{"formula": "TaNi", "sg": "Cmcm", "xc": "r²SCAN", "lowest zone-center optical phonon frequency (negative if imaginary) [cm^-1]": 114.2}